DFT results

[rev-vdW-DF2//r2SCAN+rVV10] H/Si(100)-(2×1) with one H at each end of every dimer, reaction Si-H* + Zr(NMe2)4 → Si-NMe2* + ZrH(NMe2)3 (ligand's swap with surface hydrogen), 1.18 nm² cell (remark: not checked against measurements): adsorption energy E_ads of the reactant (negative = exothermic) = -0.69 eV, E(separated products) − E(separated reactants) = 0.40 eV, E(adsorbed products before desorption) − E(separated reactants) = -0.59 eV, energy of desorption of the volatile reaction product = 0.99 eV
[rev-vdW-DF2//r2SCAN+rVV10] hydroxylated α-Al₂O₃(0001) slab carrying 15.3 bridging OH groups per square nanometre, reaction O-H* + Al(OMe)3 → O-Al(OMe)2* + MeOH (first ligand exchange), 1.37 nm² cell (remark: not checked against measurements): adsorption energy E_ads of the reactant (negative = exothermic) = -2.49 eV, E(separated products) − E(separated reactants) = -1.37 eV, E_rxn at the preferred site among those considered (non-interacting reactants to non-interacting products) = -1.85 eV, E(adsorbed products before desorption) − E(separated reactants) = -2.43 eV, energy of desorption of the volatile reaction product = 1.06 eV
[r2SCAN+rVV10] bare Ta(110), reaction TaCl5 → TaCl4* + Cl* (dissociative adsorption), 1.23 nm² cell (remark: not checked against measurements): E_ads before reaction (negative = bound) = -5.72 eV, reaction energy at the most stable site found, from separated reactants to product = -6.19 eV
[rev-vdW-DF2//r2SCAN+rVV10] bare α-quartz SiO2(0001), closed by siloxane bridges, reaction Ta(NMe2)5 → Ta(NMe2)4* + NMe2* (dissociative adsorption), 1.44 nm² cell (remark: not checked against measurements): adsorption energy E_ads of the reactant (negative = exothermic) = -0.62 eV
[rev-vdW-DF2//r2SCAN+rVV10] otherwise H-covered C(001)-2×1 (diamond), reaction H(g) + Cl* → HCl(g) (abstraction by a radical) at a surface C atom, a neighbouring C bears H, 1.01 nm² cell (remark: not checked against measurements): E_ads before reaction (negative = bound) = -0.09 eV, energy of reaction between isolated reactants and isolated products = -0.65 eV, energy of reaction from isolated reactants to adsorbed products, before any product desorbs = -0.83 eV, desorption energy of the volatile product = 0.18 eV
[RPBE//r2SCAN+rVV10] InF₃ (011̄2), ligand transfer F* + AlCl(CH3)2 → Cl* + AlF(CH3)2, which hands Cl to a top In atom (originally bonded to 6 F; already with 2 Cl in place of as many F), 1.17 nm² cell (remark: not checked against measurements): E_ads before reaction (negative = bound) = -0.63 eV
[rev-vdW-DF2//r2SCAN+rVV10] amorphous Si3N4 with 4.3 NH2 and 4.3 NH per nm², reaction NH2* + H2O2 → OOH* + NH3 (surface group's replacement), 1.16 nm² cell (remark: not checked against measurements; one patch of a glass that a learned potential made): adsorption energy E_ads of the reactant (negative = exothermic) = -1.00 eV, E_rxn at the preferred site among those considered (non-interacting reactants to non-interacting products) = -0.74 eV
[RPBE//r2SCAN+rVV10] hydroxylated anatase-phase TiO₂ (001), terminal OH site density 4.7 per nm², reaction O-H* + TiBr4 → O-TiBr3* + HBr (first ligand exchange), 1.28 nm² cell (remark: not checked against measurements; other bonds change too): E_ads before reaction (negative = bound) = 0.45 eV
[RPBE//r2SCAN+rVV10] hydroxylated monoclinic HfO2(-111), with 2.3 terminal OH and 2.3 bridging OH per nm², reaction O-Ta(NtBu)(NEt2)2* + H2O → O-Ta(NtBu)(NEt2)(OH)* + HNEt2 (co-reactant's ligand exchange; following O-H* + Ta(NtBu)(NEt2)3 → O-Ta(NtBu)(NEt2)2* + HNEt2; the grafted Ta is bonded to two O of the surface), 1.31 nm² cell (remark: not checked against measurements): E_ads before reaction (negative = bound) = -0.49 eV, energy of reaction between isolated reactants and isolated products = -2.15 eV, energy change from the separated reactants to the separated products, at the energetically preferred site found = -2.31 eV, energy of reaction from isolated reactants to adsorbed products, before any product desorbs = -0.76 eV, desorption energy of the volatile product = -1.39 eV
[RPBE//r2SCAN+rVV10] clean W(110), reaction MoO2Cl2 → MoOCl2* + O* (dissociative adsorption), 1.13 nm² cell (remark: not checked against measurements): E_ads before reaction (negative = bound) = -2.73 eV
[rev-vdW-DF2//r2SCAN+rVV10] unpassivated clean InAs(110) surface, reaction SiH4(g) → SiH3* + H* (dissociative adsorption; SiH3 goes to the As atom and H to the In atom) at two bonded surface atoms (bare In and bare As), 1.57 nm² cell (remark: not checked against measurements): E_ads before reaction (negative = bound) = -0.27 eV, energy change on going from the separated reactants to the product = 0.75 eV, reaction energy at the most stable site found, from separated reactants to product = -0.30 eV
[r2SCAN+rVV10] (2×1) Si₀.₅Ge₀.₅(100) with one hydrogen atom chemisorbed on each atom of the surface dimers, etch step (*Ge)(*Si)(*SiH)Ge(OH) + H2O(g) → (*Si)(*SiH)Ge(OH)2 + *GeH (H2O breaking the Ge-Ge back bond), at the Ge that starts bonded to O at 1.81, Si at 2.40, Si at 2.47 and Ge at 2.45 Å, whose 2.45 Å bond breaks, 1.22 nm² cell (remark: not checked against measurements; one random arrangement of the alloy): adsorption energy E_ads before reaction (negative = exothermic) = -0.50 eV, E_rxn (product minus isolated reactants) = 0.51 eV
[HSE06-D3(BJ)//r2SCAN+rVV10] CuCl(110), ligand transfer Cl* + Sn(acac)2 → acac* + SnCl(acac), which hands acac to a top Cu atom (originally bonded to 3 Cl), 1.60 nm² cell (remark: not checked against measurements; the whole slab distorted, so it may not be the real surface): E_ads before reaction (negative = bound) = -1.42 eV, energy of reaction from the isolated reactants to the adsorbed products, without desorption = -0.36 eV, ΔE_rxn (separated reactants → separated products, lowest-energy surface configuration found) = 0.31 eV
[rev-vdW-DF2//r2SCAN+rVV10] Ge(100)-2×1 with both atoms of every dimer capped by a single H, reaction Ge-H* + SiH2(NEt2)2 → Ge-SiH2(NEt2)* + HNEt2 (ligand exchange on a hydrogen-ended surface), 1.28 nm² cell (remark: not checked against measurements): E_ads before reaction (negative = bound) = -0.58 eV, energy of reaction between isolated reactants and isolated products = -0.13 eV, energy of reaction from isolated reactants to adsorbed products, before any product desorbs = -0.37 eV, desorption energy of the volatile product = 0.24 eV
[HSE06-D3(BJ)//r2SCAN+rVV10] unpassivated clean GaN(101̄0) surface, reaction NH2N(CH3)2(g) → NH2* + N(CH3)2* (dissociative adsorption; NH2 goes to the N atom and N(CH3)2 to the Ga atom) at two bonded surface atoms (bare Ga and bare N), 1.32 nm² cell (remark: not checked against measurements): E_ads before reaction (negative = bound) = -2.29 eV, energy change on going from the separated reactants to the product = -2.21 eV
[RPBE//r2SCAN+rVV10] hydroxylated hexagonal La2O3(0001), with 10.0 OH per nm², etch step *La + *OH + HF(g) → *La-F + H2O(g) (HF turning OH into H2O), 1.20 nm² cell (remark: not checked against measurements; the surface has many forms, and lower ones may exist; the surface is metastable, as it has a lower form): adsorption energy E_ads before reaction (negative = exothermic) = -0.75 eV, E(separated products) − E(separated reactants) = -0.83 eV, rxn energy (sep. reactants → sep. products, best site found) = -0.99 eV, ΔE_rxn from isolated reactants to adsorbed products (before desorption) = -0.93 eV